Computed values

Within HSE06 on r2SCAN geometries, an H atom (of a hydroxyl; nearest O at 0.983 and 1.86 Å; its O has Ga at 1.95 Å (which has 4 O), In at 2.31 Å (5 O), In at 2.37 Å (5 O)) at interstitial H (charge +1; as a hydroxyl; nearest metals Ga at 2.4 Å, Ga at 2.6 Å, In at 2.7 Å, In at 2.8 Å and In at 2.8 Å) in amorphous InGaZnO4 (remark: such values missed their lab check, which had only other elements; a learned potential made the glass) is found to have a quadrupole coupling C_Q of ²H of 0.240 MHz and a field-gradient asymmetry η of 0.01.